HSE06 on r2SCAN geometries run on InGaZnO4 (amorphous), O atom (bonded to 1 In and 2 Ga; 2.89 Å from the defect) at an O vacancy (charge +2; the missing O was bonded to 3 In and 1 Ga; nearest metals In at 2.2 Å, Ga at 2.2 Å, In at 2.4 Å, In at 2.9 Å and Zn at 3.5 Å) (remark: such values missed their lab check; a learned potential made the glass) finished: ¹⁷O quadrupole coupling C_Q (eQV_zz/h) = 6.79 MHz
PBE0-D3(BJ)//ωB97X-D3(BJ) run on gaseous Si(NH2)(OMe)3, name: aminotrimethoxysilane (remark: not checked against measurements) finished: vertical ionization energy = 9.47 eV, adiabatic ionization energy (AIE) = 8.81 eV